transition-state theory on ωB97M-V//PBE0-D3(BJ) gives the gas-phase reaction Zr(NEtMe)(OMe)3 → Zr(NHMe)(OMe)3 + C2H4 (remark: not checked against measurements) a log10 of the high-pressure rate constant in s⁻¹ (200 °C) of -17.1, a log10 of the high-pressure rate constant in s⁻¹ (300 °C) of -11.6 and a log10 of the high-pressure rate constant in s⁻¹ (400 °C) of -7.8.
transition-state theory on CCSD(T)//PBE0-D3(BJ) predicts that the gas-phase reaction SnH3(OEt) → SnH2 + EtOH (remark: not checked against measurements) has a log10 of the high-pressure rate constant in s⁻¹ (200 °C) of -8.0, a log10 of the high-pressure rate constant in s⁻¹ (300 °C) of -4.2 and a log10 of the high-pressure rate constant in s⁻¹ (400 °C) of -1.5.
transition-state theory on r2SCAN-D4//PBE0-D3(BJ) predicts that the gas-phase reaction Mo(NMe2)5 → MoH(NMe2)4 + MeN=CH2 (remark: not checked against measurements; the saddle lies below the separated products) has a log10 of the high-pressure rate constant in s⁻¹ (200 °C) of -0.7, a log10 of the high-pressure rate constant in s⁻¹ (300 °C) of 1.8 and a log10 of the high-pressure rate constant in s⁻¹ (400 °C) of 3.5.
transition-state theory on r2SCAN-D4//PBE0-D3(BJ) predicts that the gas-phase reaction InMe2(OiPr) → InMe2(OH) + propene (remark: not checked against measurements) has a log10 of the high-pressure rate constant in s⁻¹ (200 °C) of -12.6, a log10 of the high-pressure rate constant in s⁻¹ (300 °C) of -8.0 and a log10 of the high-pressure rate constant in s⁻¹ (400 °C) of -4.7.
transition-state theory on ωB97M(2)//PBE0-D3(BJ) gives the gas-phase reaction Ti(OEt)4 → TiH(OEt)3 + MeCHO (remark: not checked against measurements; the saddle lies below the separated products) a log10 of the high-pressure rate constant in s⁻¹ (200 °C) of -9.9, a log10 of the high-pressure rate constant in s⁻¹ (300 °C) of -5.9 and a log10 of the high-pressure rate constant in s⁻¹ (400 °C) of -3.0.
transition-state theory on PBE0-D3(BJ) predicts that the gas-phase reaction BMe2(NHEt) → BHMe2 + HN=CHMe (remark: not checked against measurements; the saddle lies below the separated products) has a log10 of the high-pressure rate constant in s⁻¹ (200 °C) of -12.7, a log10 of the high-pressure rate constant in s⁻¹ (300 °C) of -8.2 and a log10 of the high-pressure rate constant in s⁻¹ (400 °C) of -5.0.
transition-state theory on PBE0-D3(BJ)//ωB97M-V gives the gas-phase reaction Ti(vinyl)Cl3 → TiHCl3 + C2H2 (remark: not checked against measurements; the saddle lies below the separated products) a log10 of the high-pressure rate constant in s⁻¹ (200 °C) of -8.4, a log10 of the high-pressure rate constant in s⁻¹ (300 °C) of -4.6 and a log10 of the high-pressure rate constant in s⁻¹ (400 °C) of -1.9.
transition-state theory on CCSD(T)//PBE0-D3(BJ) gives the gas-phase reaction Cu(OiPr) → CuH + Me2CO (remark: not checked against measurements) a log10 of the high-pressure rate constant in s⁻¹ (200 °C) of 2.8, a log10 of the high-pressure rate constant in s⁻¹ (300 °C) of 4.7 and a log10 of the high-pressure rate constant in s⁻¹ (400 °C) of 6.0.
transition-state theory on ωB97M-V//PBE0-D3(BJ) gives the gas-phase reaction AsH2(iBu) → AsH + isobutane (remark: not checked against measurements; the products need a change of spin) a log10 of the high-pressure rate constant in s⁻¹ (200 °C) of -8.7, a log10 of the high-pressure rate constant in s⁻¹ (300 °C) of -4.9 and a log10 of the high-pressure rate constant in s⁻¹ (400 °C) of -2.2.
transition-state theory on ωB97M-V//PBE0-D3(BJ) gives the gas-phase reaction TaH(OMe)4 → Ta(OMe)3 + MeOH (remark: not checked against measurements; the saddle lies below the separated products) a log10 of the high-pressure rate constant in s⁻¹ (200 °C) of -12.3, a log10 of the high-pressure rate constant in s⁻¹ (300 °C) of -7.8 and a log10 of the high-pressure rate constant in s⁻¹ (400 °C) of -4.6.
transition-state theory on ωB97M-V//PBE0-D3(BJ) gives the gas-phase reaction Si(OMe)3(OEt) → SiH(OMe)3 + MeCHO (remark: not checked against measurements) a log10 of the high-pressure rate constant in s⁻¹ (200 °C) of -21.1, a log10 of the high-pressure rate constant in s⁻¹ (300 °C) of -15.1 and a log10 of the high-pressure rate constant in s⁻¹ (400 °C) of -10.9.
transition-state theory on PBE0-D3(BJ) predicts that the gas-phase reaction SnMe3(nPr) → SnHMe3 + propene (remark: not checked against measurements) has a log10 of the high-pressure rate constant in s⁻¹ (200 °C) of -20.7, a log10 of the high-pressure rate constant in s⁻¹ (300 °C) of -14.7 and a log10 of the high-pressure rate constant in s⁻¹ (400 °C) of -10.5.